DFT results

SnWS2Se2 (space group P-6m2) | r2SCAN+rVV10 | computed band gap: 0.0 eV
TiSn2GeS4Se4 (space group C2, #5) | SCAN | hole mass (harmonic mean over directions): 0.802 m_e
Sn4SSeTe2 (space group P2/m, #10), (001) in-plane biaxial strain of -3% | PBE | longest distance from Sn to its first shell of neighbours: 3.171 Å | strain normal to the (001) plane: 3.247 %
B1 caesium bromide, at 2 gigapascals | PBE0 | computed smallest direct gap: 6.669 eV [experiment: CsBr (CsCl type, Pm-3m) at ambient pressure: band gap 7.3 eV (mostly low-temperature values)]